Calculated properties

ωB97M(2) with measured sublimation enthalpies predicts that the reaction Cu(hfac)2(g) + 14 (CH3)2NNH2(g) → Cu(s) + 14 CH3NCH2(g) + 6 HCN(g) + 4 CO(g) + 13 H2(g) + 4 N2(g) + 12 HF(g) (hfac: hexafluoroacetylacetonate) (remark: the same calculation in ωB97M-V missed its lab check) has a ΔrH(298 K) of 3.37 eV.